Calculated properties

At the DFT (r2SCAN) level, substitutional B on the Si site with added H near the SiO2/4H-SiC{0001} interface (3.7 Å into the 4H-SiC from its (0001) silicon-face interface with SiO2 (interface 1)) (remark: one site in one model; this method missed its lab check) shows an equilibrium C-H bond length, charge state 0 of 1.101 Å, an ωe of the C-H stretch, charge state 0 of 2926 cm^-1, an anharmonic C–H stretching frequency, charge state 0 of 2793 cm^-1, a harmonic C-D stretch wavenumber at charge state 0 of 2148 cm^-1 and an anharmonic C-D LVM wavenumber, q = 0 of 2075 cm^-1.